Calculated properties

Task: estimate the rev-vdW-DF2 result for an ordered monolayer of the thiol C10H5F17S (R-SH → RS* + ½ H2, R = 1H,1H,2H,2H-perfluorodecyl) on (111) face of bare copper (3.64 molecules per nm², 2 per cell) (remark: this kind of calculation missed its lab check; without the metal adatoms that real thiolates bind; such changes were mostly too negative).
Answer: change in work function on coating 0.18 eV

Q: What does optB88-vdW on rev-vdW-DF2 geometries give for an ordered monolayer of the carboxylic acid C3H6O2 (R-COOH → RCOO* + ½ H2, R = ethyl) on bare Mo(110) (4.09 molecules per nm², 2 per cell) (remark: this kind of calculation missed its lab check; such changes were mostly too negative; noisy by about 0.05 eV; a carboxylate has bent over, and binds through its carbon too)?
A: The change in work function on coating is -0.83 eV.